With DFT (r2SCAN), we obtain for Bi$_5$NiSrLi$_3$ in #12 a principal plasma energy ratio ħω_p,mid/ħω_p,max of 0.98, a solar absorptance α$_s$ (flat surface) of 28 %, a visible light transmittance of a film 10 nm thick of 62 %, a localized surface plasmon resonance quality factor −ε$_1$/ε$_2$ at 633 nm of 3.25, a 633 nm reflectivity of 67 % and a variation of reflectance R with polarisation at 633 nm of 74 points.
With DFT (r2SCAN), we obtain for Ni15Zn4As in P4/mmm (remark: the magnetic order is undecided) a magnetization M of 0.30 μB per atom.
Calculations on Ag$_3$SrSF in #139 (without spin polarization) with DFT (r2SCAN) yield a heat of formation of -1.47 eV/atom.
With isotropic Eliashberg theory in r²SCAN, we obtain for Ti$_4$CN$_2$ in #65 (spin-orbit: if heavy) an isotropic Eliashberg T$_c$ (r2SCAN, SOC-corrected where applicable) of 0.0 K.
Calculations on ReMo$_4$N$_3$ in #156 with r²SCAN, with independent particles yield a film k at 365 nm of 2.93 and a Re(ñ) of the film at 365 nm of 3.96.
Calculations on bismuth pyrotitanate (Bi$_2$Ti$_2$O$_7$) in #145 (gap: own, wavelength: 589, thickness: 500) with r²SCAN with independent particles and r²SCANh's gap, at long wavelengths yield a long-wavelength refractive index (IPA) of 2.44 and a static birefringence Δn (IPA) of 0.003.
Calculations on Ru3IrSb9Te3 in R3 with DFT (r2SCAN) yield a heat of formation of -0.33 eV/atom.
With DFT (r2SCAN), we obtain for Al$_3$Cu$_8$Ni$_{12}$B$_6$ in #225 a mean atomic volume of 10.0 Å3/atom.
With DFT (r2SCAN), we obtain for cubic elpasolite cesium sodium yttrium fluoride a mean atomic volume of 18.4 Å3/atom.
Calculations on ZnSb$_2$ in #14 (temperature: 300) with Boltzmann equation in r²SCAN yield an average lattice thermal conductivity at room temperature from the Boltzmann transport equation with r2SCAN of 6.65 W m⁻¹ K⁻¹, a smallest principal value of the lattice thermal conductivity tensor at room temperature from the Boltzmann transport equation with r²SCAN of 5.59 W m⁻¹ K⁻¹, a ratio of largest to smallest principal lattice thermal conductivity at room temperature from the phonon Boltzmann equation at the r²SCAN level of 1.53, a mean phonon Γ/ω at room temperature (r2SCAN BTE) of 0.93 % and a fractional contribution of intermode tunnelling to κ$_{ph}$ at room temperature from the phonon Boltzmann equation in r2SCAN of 1.65 %.
Calculations on Ru$_6$Ba$_{10}$O$_{31}$ in #157 with DFT (r2SCAN) (remark: the magnetic order is undecided) yield a maximum local magnetic moment of 0.43 μB, a J$_s$ of 0.09 T and an energy of the lowest non-ferromagnetic order relative to the ferromagnetic state of 0.0 meV per magnetic atom.
Calculations on a (01-11) slab of Sn$_3$AsTe$_2$ in #164 with DFT (PBEsol) yield a surface energy of 0.36 J/m².
Calculations on Ga$_2$NiMgCu$_4$S$_8$ in #119 with DFT (r2SCAN) yield a mean atomic volume of 18.5 Å3/atom.
Calculations on Li5SrMgBi3 in R3m (temperature: 600, bands: hse06, carriers: electrons, doping: 19) with phonons at Γ and the response to a field (r²SCAN+rVV10) yield an ε$_{static}$ as supplied to AMSET of 20.9 and an effective polar phonon energy of 24 meV.
Calculations on SnPd$_3$O$_8$ in #31 with DFT (r2SCAN) yield a mean atomic volume of 10.9 Å3/atom.
With DFT (r2SCAN), we obtain for Nb$_2$TiC$_3$ in #71 (spin-orbit: if heavy) an α²F-weighted log-average phonon energy from r2SCAN, including any correction for SOC of 33.6 meV, a clean-limit λ$_L$ (r2SCAN, SOC-corrected where applicable) of 41 nm, an intrinsic coherence length ξ$_0$ (r²SCAN, SOC-corrected where applicable) of 80 nm, a spread of the SC gap Δ(k) over the FS (r2SCAN, incl. any SOC correction) of 35 % and a λ × mean-squared phonon energy from r2SCAN (SOC correction included, if any) of 1323 meV².